NbRu5 in Cmmm by BEEF-vdW -> volume 14.6 Å³ per atom